Calculated properties

| crystal | space group | functional | result |
|---|---|---|---|
| Mg4HfAg5 | P4/mmm, #123 | DFT (r2SCAN) | minimum magnesium–silver bond distance d_min 2.85 angstrom; minimum hafnium–silver bond distance d_min 2.97 angstrom |
| K2PtH2F8 | P2_1/c, #14 | DFT (r2SCAN) | F 2p orbital occupancy per atom 5.6; centre of gravity of the occupied F 2p states with respect to the top of the valence band -3.59 eV |
| BaZnAm2O5 | I4/mcm | DFT (r2SCAN) | magnetic moment 1.33 μB/atom |
| Pd2RuF8 | C2/m, #12 | DFT (r2SCAN) | cell volume per atom 13.2 A^3/atom |